Calculated properties

1. ordered Hf0.5Ti0.5O2 in Pmn21, (100) slab, 3.9 Å film: PBE surface energy σ 0.42 J/m2
2. GeNiPdSi in Pmm2: PBEsol (remark: doubtful: it includes the strain energy of another functional's geometry) formation energy -0.39 eV/atom
3. magnesium cadmium zinc sulfide (MgCdZnS3) in P3m1: HSE06@PBE calculated widest gap in the density of states around E_F 2.791 eV, calculated gap between the highest occupied and lowest unoccupied levels 2.791 eV
4. B2 AuZn in Pm-3m, neutral Au vacancy (V_Au), 32-atom cell, Zn-rich: PBEsol E_f 0.20 eV
5. zirconium nitride iodide in R-3m, neutral Zr vacancy (V_Zr), 24-atom cell: r²SCAN+D3(BJ) (remark: doubtful) total spin magnetic moment of the cell 1.909 μB, largest local magnetic moment (spin contribution) 0.504 μB
6. PtSn4 intermetallic in Ccce, (001) slab, 6.5 Å film: PBE surface energy σ 0.57 J/m2
7. Ca3Cl2Cu2O4 in I4/mmm, (101) slab, 11.4 Å film: r²SCAN (remark: doubtful: it includes the strain energy of another functional's geometry) surface energy σ 0.96 J/m2
8. Ge2Sb2SeSTe3 in Cm: PBE (remark: doubtful: it includes the strain energy of another functional's geometry) mixing enthalpy with respect to Cm Ge2Sb2Se2Te3 and Cm Ge2Sb2S2Te3 0.220 meV/atom
9. yttrium scandium indium nitride (Y2ScInN4) in I-4m2, Ti incorporated on the In sublattice (Ti_In), 1 in 4: PBE length of lattice vector a 4.785 Å, unit-cell edge length c 9.342 Å, average distance from the dopant site to its 6 nearest neighbors 2.227 Å, lattice volume change on a per-atom basis -1.639 %
10. InLu2O6Sb in R3: PBEsol formation energy -2.48 eV/atom
11. vanadium-gallium in Cmmm, (010) slab, 6.2 Å film: PBE mean nearest-neighbour distance 2.571 Å, separation of the film's two opposite outermost atomic planes 4.546 Å, shortest nearest-neighbor distance 2.502 Å
12. Bi2I2MnP2 in R-3m, 2D sheet, 2 layers: LDA largest local magnetic moment (spin contribution) 4.089 μB
13. hexagonal close-packed titanium, (0001) slab, 16.2 Å film: PBE mean nearest-neighbour distance 2.800 Å, separation of the film's two opposite outermost atomic planes 13.75 Å, shortest nearest-neighbor distance 2.750 Å
14. yttrium gallium aluminum oxide (YGaAl2O6) in R32: AM05 (remark: doubtful: it includes the strain energy of another functional's geometry) formation energy -2.70 eV/atom
15. 4H-silver in P63/mmc, (0001) slab, 11.7 Å film: r²SCAN+D3(BJ) density of states within about 0.2 eV of the Fermi energy 0.271 states/eV per atom
16. B2 cobalt aluminide in Pm-3m, (110) slab, 6.0 Å film: r²SCAN work function 4.87 eV